DFT results

formula	space group	method	result
TaMnNiO6	P42nm, #102	r2SCAN+U	quadrupole coupling size (Mn) 15.2 MHz; highest NQR line (Mn) 4.13 MHz; field gradient Vzz (Ta) -20.2 ×10²¹ V/m²; field gradient's asymmetry (Ta) 0.02; quadrupole coupling size (Ta) 1550 MHz; highest NQR line (Ta) 332 MHz
AlLaBa2S5	Cmc21, #36	r2SCAN+rVV10	quadrupole coupling size (Al) 7.53 MHz; highest NQR line (Al) 2.21 MHz
SrAu6Al	P4/mmm	r2SCAN	quadrupole coupling size (Al) 0.509 MHz; highest NQR line (Al) 0.153 MHz
RhMn3Li3S8	R-3m, #166	r2SCAN	quadrupole coupling size (Mn) 12.5 MHz; highest NQR line (Mn) 3.50 MHz; field gradient Vzz (Rh) -0.47 ×10²¹ V/m²; field gradient's asymmetry (Rh) 0.31
ZnRuTeO6	P42nm	r2SCAN	quadrupole coupling size (Ru) 191 MHz; highest NQR line (Ru) 57.1 MHz; field gradient Vzz (Te) 4.55 ×10²¹ V/m²; field gradient's asymmetry (Te) 0.79
TiMnNa2S4	P2/m, #10	r2SCAN	quadrupole coupling size (Ti) 5.35 MHz; highest NQR line (Ti) 1.05 MHz
MgAg4In	C2/m	r2SCAN	quadrupole coupling size (In) 42.6 MHz; highest NQR line (In) 6.74 MHz
Y7Pd2Zn	P4/mbm	r2SCAN	quadrupole coupling size (Zn) 0.374 MHz; highest NQR line (Zn) 0.112 MHz